Relaxed structures from a DFT study of Sc on Nb's site at the top of the slip by 1/2[1-11] on (110) in Nb (Im-3m)

They can include metastable forms and reference structures, such as a clean host or a free molecule. Learned potentials proposed many of the starting structures, and made any amorphous part.

A guest at one site (Nb107Sc), relaxed in r2SCAN with the slip held:
108
Lattice="7.6295 -5.3949 0 1.9074 10.7897 0 -1.4305 0 21.1812" pbc="T T T"
Nb 5.722 -4.049 1.08
Nb 1.91 -1.346 1.078
Nb 4.771 -1.349 1.076
Nb 7.622 -1.344 1.079
Nb 3.814 1.348 1.067
Nb 0.946 1.353 1.082
Nb 6.68 1.35 1.072
Nb 2.853 4.046 1.069
Nb 5.723 4.04 1.066
Nb 8.588 4.047 1.083
Nb 1.911 6.745 1.079
Nb 4.773 6.737 1.078
Nb 3.816 -2.7 3.412
Nb 6.668 -2.698 3.428
Nb 0 0.001 3.429
Nb 2.862 -0.004 3.416
Nb 5.721 0 3.407
Nb 1.908 2.703 3.402
Nb 4.767 2.697 3.395
Nb 7.626 2.694 3.403
Nb 0.954 5.397 3.42
Nb 3.817 5.394 3.406
Nb 6.675 5.397 3.419
Nb 2.871 8.094 3.422
Nb 7.633 -1.351 5.745
Nb 4.776 -1.343 5.73
Nb 0.976 1.347 5.718
Nb 3.821 1.338 5.708
Nb 6.677 1.374 5.722
Nb 2.86 4.02 5.715
Nb 8.561 4.047 5.713
Nb 5.713 4.06 5.711
Nb 1.904 6.742 5.738
Nb 4.764 6.741 5.728
Nb 5.724 -4.036 5.765
Nb 1.904 -1.36 5.753
Nb 3.815 -2.686 8.089
Nb 6.669 -2.559 8.094
Nb 2.939 -0.053 8.103
Sc 0.003 -0.021 8.125
Nb 5.745 0.087 8.076
Nb 1.905 2.627 8.074
Nb 4.772 2.708 8.058
Nb 7.63 2.764 8.077
Nb 3.792 5.317 8.075
Nb 0.948 5.389 8.077
Nb 6.602 5.465 8.111
Nb 2.863 7.935 8.082
Nb 5.259 -2.777 10.596
Nb 7.165 -0.053 10.592
Nb 4.331 -0.034 10.595
Nb 1.478 0.057 10.632
Nb 0.497 2.692 10.599
Nb 3.36 2.736 10.576
Nb 6.188 2.651 10.582
Nb 2.368 5.448 10.589
Nb 5.206 5.407 10.596
Nb 8.063 5.357 10.628
Nb 1.409 8.113 10.599
Nb 4.267 8.165 10.589
Nb 6.209 -1.371 12.936
Nb 3.341 -1.346 12.926
Nb 5.253 1.337 12.923
Nb 2.397 1.362 12.938
Nb 7.141 4.035 12.943
Nb 1.438 4.053 12.948
Nb 4.288 4.053 12.924
Nb 6.193 6.737 12.93
Nb 3.327 6.767 12.938
Nb -0.48 1.339 12.951
Nb 0.473 6.738 12.951
Nb 2.383 9.455 12.951
Nb 4.296 -0.003 15.245
Nb 3.338 2.694 15.24
Nb 6.204 2.697 15.244
Nb 5.242 5.396 15.247
Nb 5.24 -2.698 15.252
Nb 1.428 0.002 15.262
Nb 7.157 -0.001 15.254
Nb 0.472 2.699 15.256
Nb 2.382 5.395 15.253
Nb 8.105 5.396 15.264
Nb 1.436 8.095 15.261
Nb 4.29 8.093 15.253
Nb 3.341 -1.35 17.59
Nb 6.195 -1.345 17.591
Nb 2.385 1.347 17.589
Nb 5.247 1.349 17.582
Nb -0.481 1.353 17.601
Nb 1.428 4.046 17.591
Nb 4.294 4.042 17.585
Nb 7.152 4.048 17.595
Nb 0.479 6.746 17.597
Nb 3.34 6.739 17.594
Nb 6.196 6.743 17.593
Nb 2.386 9.442 17.603
Nb 5.243 -2.696 19.926
Nb 1.429 0.002 19.924
Nb 4.29 -0.002 19.92
Nb 7.154 0.003 19.923
Nb 0.472 2.701 19.923
Nb 3.336 2.694 19.914
Nb 6.203 2.697 19.921
Nb 2.387 5.396 19.922
Nb 5.244 5.39 19.923
Nb 8.105 5.396 19.93
Nb 1.436 8.093 19.928
Nb 4.292 8.09 19.929

A guest at one site (Nb107Sc), relaxed in r2SCAN with the slip held:
108
Lattice="7.6295 -5.3949 0 1.9074 10.7897 0 -1.4305 0 21.1812" pbc="T T T"
Nb 5.723 -4.042 1.079
Nb 1.914 -1.351 1.079
Nb 4.768 -1.349 1.069
Nb 7.622 -1.347 1.076
Nb 0.955 1.349 1.069
Nb 3.813 1.344 1.076
Nb 6.675 1.353 1.067
Nb 5.722 4.047 1.074
Nb 8.581 4.04 1.056
Nb 2.864 4.052 1.054
Nb 1.907 6.743 1.075
Nb 4.769 6.739 1.068
Nb 3.814 -2.699 3.414
Nb 6.69 -2.704 3.432
Nb -0.026 -0.035 3.359
Nb 2.846 0.008 3.434
Nb 5.722 0.001 3.412
Nb 1.932 2.732 3.356
Nb 4.768 2.698 3.409
Nb 7.63 2.703 3.414
Nb 0.955 5.395 3.409
Nb 3.815 5.391 3.413
Nb 6.677 5.394 3.412
Nb 2.86 8.091 3.412
Nb 5.653 -4.038 5.748
Nb 1.924 -1.412 5.739
Nb 4.768 -1.348 5.735
Nb 7.61 -1.288 5.738
Nb 3.884 1.342 5.745
Sc 0.955 1.353 5.746
Nb 6.686 1.357 5.74
Nb 2.849 4.018 5.748
Nb 5.723 4.047 5.731
Nb 1.908 6.741 5.727
Nb 4.759 6.734 5.741
Nb 8.596 4.073 5.753
Nb 3.823 -2.693 8.089
Nb 6.694 -2.702 8.083
Nb 2.842 0.003 8.079
Nb 5.715 0.001 8.087
Nb 4.77 2.706 8.095
Nb 7.627 2.695 8.087
Nb 0.953 5.409 8.095
Nb 3.815 5.398 8.088
Nb 6.675 5.392 8.097
Nb 2.861 8.074 8.092
Nb -0.009 -0.055 8.15
Nb 1.918 2.745 8.153
Nb 5.254 -2.695 10.584
Nb 1.424 -0.008 10.604
Nb 4.283 -0.002 10.58
Nb 7.148 0.003 10.59
Nb 0.479 2.706 10.607
Nb 3.346 2.694 10.619
Nb 6.192 2.696 10.591
Nb 2.392 5.391 10.59
Nb 5.255 5.394 10.59
Nb 8.098 5.4 10.621
Nb 1.424 8.095 10.587
Nb 4.297 8.089 10.589
Nb 3.341 -1.353 12.933
Nb 6.195 -1.341 12.934
Nb 2.383 1.34 12.944
Nb 5.243 1.346 12.936
Nb -0.479 1.356 12.944
Nb 1.429 4.049 12.937
Nb 4.294 4.048 12.941
Nb 7.152 4.045 12.94
Nb 0.476 6.745 12.929
Nb 3.341 6.742 12.93
Nb 6.201 6.745 12.938
Nb 2.387 9.436 12.938
Nb 7.149 0.006 15.246
Nb 6.2 2.701 15.249
Nb 2.382 5.393 15.246
Nb 1.433 8.09 15.249
Nb 4.293 8.088 15.246
Nb 5.244 -2.694 15.253
Nb 1.433 -0.005 15.252
Nb 4.291 0 15.251
Nb 0.475 2.7 15.251
Nb 3.337 2.697 15.253
Nb 5.245 5.394 15.254
Nb 8.11 5.394 15.252
Nb 3.339 -1.35 17.593
Nb 6.198 -1.345 17.586
Nb -0.477 1.347 17.589
Nb 2.385 1.35 17.586
Nb 5.241 1.348 17.591
Nb 1.427 4.048 17.589
Nb 4.29 4.047 17.59
Nb 7.155 4.045 17.592
Nb 0.475 6.743 17.588
Nb 3.341 6.746 17.59
Nb 6.2 6.744 17.59
Nb 2.388 9.436 17.588
Nb 5.247 -2.699 19.916
Nb 1.432 -0.001 19.915
Nb 4.289 0.001 19.927
Nb 7.148 0.002 19.92
Nb 0.474 2.694 19.916
Nb 3.338 2.698 19.919
Nb 6.2 2.701 19.921
Nb 2.381 5.392 19.92
Nb 5.244 5.397 19.921
Nb 8.111 5.397 19.919
Nb 1.433 8.089 19.922
Nb 4.293 8.092 19.929

A guest at one site (Nb107Sc), relaxed in r2SCAN with the slip held:
108
Lattice="7.6295 -5.3949 0 1.9074 10.7897 0 -1.4305 0 21.1812" pbc="T T T"
Nb 0.979 1.38 1.008
Nb 8.557 4.013 1.008
Nb 5.735 -4.051 1.084
Nb 1.895 -1.344 1.085
Nb 4.768 -1.346 1.073
Nb 7.628 -1.346 1.067
Nb 3.817 1.344 1.068
Nb 6.677 1.355 1.072
Nb 2.86 4.042 1.07
Nb 5.72 4.049 1.07
Nb 1.908 6.741 1.069
Nb 4.769 6.742 1.074
Nb 3.815 -2.698 3.426
Nb 6.662 -2.628 3.425
Sc -0.001 -0.002 3.408
Nb 2.93 0.003 3.425
Nb 5.731 0.012 3.423
Nb 1.9 2.683 3.421
Nb 4.768 2.697 3.426
Nb 7.636 2.713 3.425
Nb 0.954 5.396 3.424
Nb 3.805 5.383 3.423
Nb 6.606 5.391 3.427
Nb 2.878 8.024 3.427
Nb 5.735 -4.054 5.736
Nb 4.772 -1.351 5.748
Nb 1.894 -1.342 5.737
Nb 6.678 1.351 5.75
Nb 2.859 4.042 5.749
Nb 4.765 6.745 5.748
Nb 7.632 -1.35 5.754
Nb 3.816 1.346 5.754
Nb 0.977 1.376 5.797
Nb 5.719 4.048 5.755
Nb 8.56 4.022 5.8
Nb 1.906 6.747 5.756
Nb 3.817 -2.696 8.1
Nb 6.669 -2.702 8.09
Nb -0.001 0 8.096
Nb 2.866 -0.006 8.086
Nb 5.727 0.001 8.097
Nb 1.916 2.694 8.109
Nb 4.768 2.695 8.093
Nb 7.62 2.702 8.109
Nb 0.954 5.396 8.091
Nb 3.813 5.394 8.097
Nb 6.669 5.4 8.088
Nb 2.866 8.097 8.089
Nb 5.244 -2.699 10.592
Nb 1.428 0.003 10.591
Nb 4.285 0 10.587
Nb 7.152 -0.003 10.593
Nb 0.472 2.699 10.595
Nb 3.338 2.703 10.593
Nb 6.202 2.692 10.593
Nb 2.384 5.398 10.592
Nb 5.25 5.392 10.589
Nb 8.109 5.394 10.592
Nb 1.439 8.094 10.596
Nb 4.289 8.091 10.589
Nb 3.337 -1.347 12.931
Nb 6.196 -1.345 12.933
Nb -0.478 1.35 12.934
Nb 2.383 1.349 12.933
Nb 5.246 1.351 12.93
Nb 1.429 4.045 12.934
Nb 4.291 4.046 12.933
Nb 7.157 4.045 12.933
Nb 0.478 6.741 12.936
Nb 3.339 6.741 12.931
Nb 6.198 6.743 12.933
Nb 2.387 9.439 12.934
Nb 5.243 -2.693 15.244
Nb 1.43 0 15.243
Nb 4.287 0.002 15.245
Nb 7.151 0.001 15.248
Nb 0.475 2.699 15.247
Nb 3.338 2.698 15.245
Nb 6.201 2.698 15.248
Nb 2.386 5.393 15.248
Nb 5.246 5.394 15.243
Nb 8.108 5.394 15.244
Nb 1.434 8.087 15.245
Nb 4.293 8.091 15.247
Nb 3.337 -1.348 17.59
Nb 6.192 -1.346 17.588
Nb -0.479 1.346 17.58
Nb 2.386 1.346 17.585
Nb 5.246 1.355 17.59
Nb 1.426 4.041 17.59
Nb 7.157 4.049 17.583
Nb 4.291 4.05 17.586
Nb 0.48 6.741 17.588
Nb 3.34 6.742 17.591
Nb 6.199 6.746 17.578
Nb 2.387 9.437 17.579
Nb 5.239 -2.695 19.921
Nb 1.433 -0.01 19.921
Nb 4.291 0.005 19.916
Nb 7.151 0.001 19.921
Nb 0.481 2.701 19.9
Nb 3.337 2.698 19.919
Nb 6.195 2.695 19.9
Nb 2.383 5.391 19.917
Nb 5.244 5.404 19.922
Nb 8.109 5.395 19.909
Nb 1.439 8.089 19.922
Nb 4.291 8.091 19.916

A guest at one site (Nb107Sc), relaxed in r2SCAN with the slip held:
108
Lattice="7.6295 -5.3949 0 1.9074 10.7897 0 -1.4305 0 21.1812" pbc="T T T"
Nb 5.646 -4.043 1.081
Nb 4.767 -1.348 1.08
Nb 7.61 -1.276 1.077
Sc 0.953 1.35 1.079
Nb 3.891 1.348 1.077
Nb 6.687 1.362 1.081
Nb 2.854 4.028 1.079
Nb 5.724 4.046 1.08
Nb 8.592 4.063 1.082
Nb 1.908 6.742 1.078
Nb 4.758 6.73 1.081
Nb 3.831 9.367 1.078
Nb 3.812 -2.696 3.433
Nb 6.686 -2.701 3.421
Nb 2.852 0.004 3.42
Nb 5.725 0.001 3.431
Nb 4.772 2.696 3.434
Nb 7.632 2.701 3.433
Nb 0.953 5.394 3.434
Nb 3.812 5.391 3.431
Nb 6.674 5.401 3.437
Nb 2.861 8.089 3.435
Nb -0.023 -0.029 3.488
Nb 1.93 2.722 3.49
Nb 5.719 -4.041 5.746
Nb 1.915 -1.349 5.745
Nb 7.621 -1.349 5.744
Nb 3.82 1.346 5.744
Nb 6.676 1.354 5.75
Nb 5.724 4.048 5.748
Nb 1.907 6.741 5.745
Nb 4.768 -1.349 5.754
Nb 0.952 1.348 5.755
Nb 2.865 4.049 5.762
Nb 8.58 4.043 5.764
Nb 4.768 6.738 5.75
Nb 3.815 -2.695 8.089
Nb 6.674 -2.698 8.096
Nb 0.004 -0.001 8.095
Nb 2.863 0.001 8.095
Nb 5.72 0.001 8.087
Nb 1.905 2.697 8.093
Nb 4.771 2.697 8.092
Nb 7.635 2.702 8.089
Nb 0.946 5.396 8.089
Nb 3.81 5.39 8.088
Nb 6.673 5.395 8.094
Nb 2.869 8.088 8.089
Nb 5.241 -2.697 10.591
Nb 1.433 -0.001 10.591
Nb 4.292 -0.001 10.59
Nb 7.151 0.002 10.586
Nb 0.476 2.7 10.588
Nb 3.34 2.696 10.589
Nb 6.2 2.7 10.588
Nb 2.384 5.395 10.585
Nb 5.245 5.392 10.59
Nb 8.107 5.397 10.589
Nb 1.432 8.095 10.587
Nb 4.291 8.087 10.587
Nb 3.338 -1.349 12.932
Nb 6.199 -1.346 12.927
Nb -0.477 1.349 12.929
Nb 2.384 1.349 12.927
Nb 5.243 1.348 12.93
Nb 1.43 4.048 12.929
Nb 4.291 4.046 12.93
Nb 7.153 4.044 12.931
Nb 0.476 6.743 12.928
Nb 3.341 6.745 12.93
Nb 6.199 6.743 12.929
Nb 2.385 9.439 12.928
Nb 5.246 -2.697 15.238
Nb 1.432 -0.001 15.237
Nb 4.291 0.001 15.246
Nb 7.148 0.002 15.242
Nb 0.475 2.696 15.239
Nb 3.338 2.696 15.241
Nb 6.2 2.702 15.245
Nb 2.381 5.391 15.243
Nb 5.244 5.397 15.243
Nb 8.109 5.397 15.241
Nb 1.434 8.09 15.243
Nb 4.293 8.091 15.248
Nb 3.338 -1.35 17.578
Nb 6.191 -1.347 17.587
Nb -0.474 1.349 17.578
Nb 2.385 1.341 17.588
Nb 5.244 1.355 17.58
Nb 4.29 4.047 17.584
Nb 7.149 4.04 17.567
Nb 1.434 4.051 17.565
Nb 0.475 6.744 17.584
Nb 3.338 6.738 17.581
Nb 6.2 6.751 17.588
Nb 2.393 9.44 17.587
Nb 5.257 -2.701 19.932
Nb 1.418 0.005 19.931
Nb 4.292 0 19.917
Nb 7.153 0.002 19.91
Nb 0.502 2.728 19.859
Nb 3.339 2.694 19.911
Nb 6.2 2.701 19.917
Nb 2.385 5.391 19.914
Nb 5.244 5.397 19.913
Nb 8.08 5.364 19.858
Nb 1.431 8.091 19.911
Nb 4.29 8.093 19.918

A guest at one site (Nb107Sc), relaxed in r2SCAN with the slip held:
108
Lattice="7.6295 -5.3949 0 1.9074 10.7897 0 -1.4305 0 21.1812" pbc="T T T"
Nb 5.721 -4.045 1.09
Nb 1.879 -1.376 1.145
Nb 7.63 -1.351 1.087
Nb 4.755 -1.343 1.074
Nb 0.968 1.344 1.072
Nb 6.678 1.345 1.093
Nb 3.841 1.38 1.147
Nb 2.863 4.049 1.093
Nb 5.721 4.041 1.09
Nb 8.58 4.048 1.095
Nb 1.91 6.747 1.091
Nb 4.767 6.742 1.095
Nb 3.821 -2.697 3.428
Nb 6.676 -2.698 3.435
Nb -0.002 0.007 3.427
Nb 2.859 0.001 3.437
Nb 5.723 -0.008 3.426
Nb 1.901 2.699 3.427
Nb 4.772 2.701 3.448
Nb 7.63 2.696 3.431
Nb 0.955 5.398 3.431
Nb 3.816 5.395 3.429
Nb 6.676 5.391 3.434
Nb 2.858 8.089 3.448
Nb 5.722 -4.048 5.743
Nb 1.908 -1.344 5.749
Nb 7.629 -1.35 5.74
Nb 3.812 1.347 5.749
Nb 6.678 1.345 5.746
Nb 2.859 4.049 5.744
Nb 5.722 4.042 5.744
Nb 8.581 4.046 5.747
Nb 1.91 6.747 5.744
Nb 4.774 6.743 5.746
Nb 4.769 -1.349 5.751
Nb 0.951 1.351 5.75
Nb 3.816 -2.697 8.089
Nb 6.675 -2.699 8.085
Nb 0 -0.002 8.091
Nb 2.86 0.003 8.087
Nb 5.723 0 8.087
Nb 1.906 2.702 8.087
Nb 4.765 2.697 8.086
Nb 7.629 2.694 8.089
Nb 0.953 5.394 8.085
Nb 3.816 5.397 8.087
Nb 6.678 5.392 8.088
Nb 2.862 8.093 8.085
Nb 5.246 -2.695 10.586
Nb 1.432 -0.003 10.584
Nb 4.292 0.002 10.58
Nb 7.15 0.003 10.583
Nb 0.475 2.697 10.582
Nb 3.337 2.696 10.586
Nb 6.199 2.701 10.582
Nb 2.383 5.392 10.584
Nb 5.246 5.395 10.586
Nb 8.105 5.395 10.584
Nb 1.434 8.093 10.585
Nb 4.293 8.088 10.583
Nb 3.341 -1.351 12.921
Nb 6.199 -1.347 12.928
Nb -0.477 1.349 12.92
Nb 2.383 1.344 12.922
Nb 5.248 1.349 12.923
Nb 1.425 4.047 12.925
Nb 4.289 4.043 12.926
Nb 7.151 4.05 12.925
Nb 0.476 6.748 12.927
Nb 3.34 6.741 12.927
Nb 6.2 6.745 12.931
Nb 2.387 9.443 12.922
Nb 5.245 -2.697 15.236
Nb 1.433 -0.001 15.234
Nb 4.293 -0.007 15.244
Nb 7.152 0.004 15.237
Nb 0.47 2.697 15.243
Nb 3.341 2.701 15.223
Nb 6.199 2.699 15.24
Nb 2.383 5.394 15.242
Nb 5.244 5.392 15.239
Nb 8.106 5.403 15.245
Nb 1.427 8.089 15.223
Nb 4.298 8.091 15.244
Nb 2.412 1.376 17.525
Nb 2.358 9.41 17.524
Nb 3.324 -1.344 17.599
Nb 6.2 -1.35 17.581
Nb -0.463 1.343 17.597
Nb 5.248 1.347 17.576
Nb 1.432 4.047 17.576
Nb 4.289 4.043 17.58
Nb 7.15 4.05 17.578
Nb 0.478 6.749 17.58
Nb 3.336 6.741 17.578
Nb 6.198 6.746 17.584
Nb 5.245 -2.697 19.926
Sc 1.431 0 19.926
Nb 4.369 0 19.926
Nb 7.163 0.009 19.924
Nb 3.33 2.681 19.924
Nb 6.199 2.697 19.926
Nb 0.461 2.771 19.924
Nb 2.384 5.395 19.926
Nb 5.235 5.386 19.928
Nb 8.029 5.394 19.926
Nb 4.307 8.019 19.928
Nb 1.438 8.109 19.928
